First-principles data

B5 Ga1 N4 P2 (space group No. 38) by GFN1-xTB (tight binding) → average volume per atom 12.8 A^3/atom
EuNi10P2 (space group P4/nmm) by PBE+U → formation energy per atom -0.29 eV per atom
Mg2TeSe (space group P-6m2) by DFT-PBEsol (remark: without LO-TO splitting) → top zone-centre optical mode 338 cm⁻¹
Cd1 Ni1 (space group No. 187) by DFT-PBEsol (remark: doubtful) → mean magnitude of the group velocity on the Fermi surface 4.221 10⁵ m/s